DFT results

cubic Ti₆Rh₇Al₁₆ (Fm3̄m), neutral vacant aluminum site (9-fold site), 29-atom cell, μi = μi(pure element) by TM => energy of formation 2.86 eV
TaNbMo2 (Pmmm), neutral Ta-on-Mo antisite (next to 4 Mo and 4 Nb), 32-atom cell, from the pure elements by DFT (r2SCAN) => energy of formation 0.00 eV
triclinic Pb₇SnSe₈ (P1̄), neutral vacant lead site (site 3 of 4), 32-atom cell, μi = μi(pure element) by MACE-MPA-0 (machine-learned potential) => energy of formation 1.40 eV
monoclinic SrPbTi₂O₆ (C2/m), neutral titanium-on-strontium antisite defect, 40-atom cell, μi = μi(pure element) by DFT (PBEsol) (remark: doubtful: it relaxed to a cell whose proportions differ from the given one's by over 8%) => energy of formation 1.66 eV